With a learned potential, on a structure that the potential relaxed and DFT didn't, we obtain for Zn$_{3}$Au$_{2}$ (Pm$\bar{3}$m) a mean atomic volume of the structure optimised with a machine-learned potential and not with DFT of 15.79 A^3/atom, an E$_{f}$ (MLIP energy and geometry, not DFT-relaxed) of -0.189 eV per atom and a MLP-predicted formation energy with respect to competing phases for a structure relaxed by the MLP only, without DFT of 56 meV atom⁻¹.
Calculations on PtCoAgO$_{4}$ (Imma) with r2SCAN meta-GGA yield a bulk modulus B of 178 GPa.
With r2SCAN meta-GGA, we obtain for Sc$_{2}$Y$_{2}$Te$_{3}$Se$_{2}$S$_{2}$ (P2/m) a bulk modulus B of 37 GPa.
With r2SCAN meta-GGA, we obtain for CuNaSiS$_{3}$ (Cc) a high-frequency dielectric constant ε$_{∞}$ (r2SCAN) of 5.50.
Calculations on Ag4CuI5 (C2/m) with DD-r2SCANH with spin-orbit coupling yield an excess of the smallest direct bandgap over the fundamental bandgap at the DD-r2SCANH level of 0.00 eV.
With r2SCAN meta-GGA, we obtain for the (041) surface of V3N (Cmc21) a γ$_{surf}$ of 2.55 J m-2.
Calculations on orthorhombic InS (Pnnm) with r2SCAN+rVV10 with independent particles and HSE06's gap, where absorption reaches 1 per μm (remark: by direct transitions alone, 0.62 eV above the indirect gap) yield a photon energy at which the absorption coefficient reaches 1 μm⁻¹ of 2.42 eV.
With r2SCAN meta-GGA, we obtain for TaC (P6$_{3}$/mmc) a heat of formation of -0.68 eV per atom. Experimentally, TaC (Fm-3m) has a formation enthalpy of -144.1 kJ/mol (298 K).